First-principles data

Calculations on H_i defect in amorphous In-Hf-Zn oxide, cation ratio In:Hf:Zn = 3:1:2 (charge state +1, present as –OH, cation shell of O: Zn (2.05 Å), In (2.16 Å), Hf (2.52 Å), second O neighbor of H at 2.27 Å) with r2SCAN (remark: a learned potential made the glass; this method's wavenumbers just missed their lab check) yield a harmonic O-H stretch wavenumber of 3740 cm-1, a O-H bond length of 0.966 Å and a Bader charge of H of 0.57 e.

With r2SCAN, we obtain for interstitial H in amorphous In-W-Zn oxide (In:W:Zn = 3:1:2) (charge +1, as a hydroxyl whose O is bonded to In at 2.15 Å, W at 2.17 Å, In at 2.63 Å, with the next O 1.88 Å from H) (remark: a learned potential made the glass; this method's wavenumbers just missed their lab check) a harmonic O-H stretch wavenumber of 3405 cm-1, a O-H bond length of 0.982 Å and a Bader charge of H of 0.62 e.

With r2SCAN, we obtain for interstitial H in amorphous In-Sn oxide (In:Sn = 1:1) (charge -1, as a hydroxyl whose O is bonded to Sn at 2.05 Å, Sn at 2.14 Å, with the next O 2.44 Å from H) (remark: a learned potential made the glass; this method's wavenumbers just missed their lab check) a harmonic O-H stretch wavenumber of 3313 cm-1, a O-H bond length of 0.982 Å and a Bader charge of H of 0.53 e.

Calculations on interstitial H in amorphous In-Sn-Zn oxide (In:Sn:Zn = 4:1:1) (charge +1, as a hydroxyl whose O is bonded to Sn at 2.14 Å, In at 2.19 Å, In at 2.56 Å, with the next O 2.01 Å from H) with r2SCAN (remark: a learned potential made the glass; this method's wavenumbers just missed their lab check) yield a harmonic O-H stretch wavenumber of 3442 cm-1, a O-H bond length of 0.982 Å and a Bader charge of H of 0.61 e.

With r2SCAN, we obtain for H_i defect in amorphous In-Al-Zn oxide, cation ratio In:Al:Zn = 3:1:2 (q = -1, O–H group with O–In = 2.13, 2.14 Å and H···O = 1.72 Å to the next O) (remark: a learned potential made the glass; this method's wavenumbers just missed their lab check) a harmonic O-H stretch wavenumber of 3249 cm-1, a O-H bond length of 0.986 Å and a Bader charge of H of 0.61 e.

Calculations on H_i defect in amorphous In-Sn-Zn oxide, cation ratio In:Sn:Zn = 1:1:1 (+1 charge state, OH with O bonded to Zn×2 (1.92/2.09 Å) and In (2.32 Å), d(H···O) = 1.8 Å to the next O) with r2SCAN (remark: a learned potential made the glass; this method's wavenumbers just missed their lab check) yield a harmonic O-H stretch wavenumber of 3351 cm-1, a O-H bond length of 0.984 Å and a Bader charge of H of 0.61 e.